{"formula": "bare Co(0001)", "case": "tricarbonyl(trimethylenemethane)ruthenium adsorbed on a full inhibitor layer of acetylacetone (enol) (bound by Hacac → C5H7O2* + ½ H2; 2.7 per nm²), less one molecule per cell,, 1.47 nm² cell", "xc": "r²SCAN+rVV10", "remark": "not checked against measurements; the inhibitors move aside, over an unknown barrier", "energy of molecular adsorption, with negative values meaning bound [eV]": -2.04}
{"formula": "Ru in place of one Ni atom in the top plane of the ferromagnetic Ni(111) surface", "xc": "RPBE on rescaled rev-vdW-DF2 geometries", "remark": "the same calculation in rev-vdW-DF2 missed its lab check on pure metals", "formation energy of substitutional Ru on the Ni site, referenced to solid Ru and ferromagnetic solid Ni [eV]": 0.48, "segregation energy ΔE_seg referenced to a like site 4.0 Å beneath the surface (negative values favour this site) [eV]": 0.04}
{"formula": "InN", "case": "As on the In site, charge state +2", "xc": "HSE06", "As self-force constant along the softest principal axis [eV/Å²]": 28.1, "As self-force constant in the principal direction of intermediate stiffness [eV/Å²]": 28.5, "largest eigenvalue of the on-site force-constant matrix of As [eV/Å²]": 28.5}
{"formula": "free-standing (101) slab of tetragonal (P42/nmc) ZrO2 with 5 cation layers", "case": "indexing cell: 3.6 × 3.6 × 5.2 Å, surface substitution: O → 2 F, count on each face: 4 per 45 Å² cell", "xc": "r²SCAN on r²SCAN+rVV10 geometries", "remark": "not checked against measurements; it may have no barrier to the lower form; only metastable", "specific surface energy (mean of both faces, relative to the crystal and free HF and H2O at 0 K) [J m-2]": -1.08, "relative energy (references: monoclinic P21/c bulk, free HF and free H2O, 0 K) [meV per cation]": -226.5, "reaction energy ΔE_r of the pristine film with HF, releasing H2O, per O replaced by 2 F (negative if favourable) [eV]": -1.645, "abs. face-to-face vacuum-level offset [eV]": 0.00}